Computed values

BEEF-vdW predicts that RhNiCu (#99) has a DOS near E_F (about ±0.2 eV) of 1.259 states/eV per atom, a near-E_F spin polarization of -37.60 % and a max. atomic spin moment m_s of 0.718 μB. r2SCAN gives Li3Zn (#187) a DOS near E_F (about ±0.2 eV) of 0.348 states/eV per atom, an average Fermi velocity of 8.989 10⁵ m/s, a Drude plasma energy ħω_p averaged over directions of 7.276 eV, an ω_p (basal plane) of 7.668 eV, a Drude plasma energy ħω_p along the c axis of 6.421 eV and an orientationally averaged ρλ figure of merit of 9.492 10⁻¹⁶ Ω m².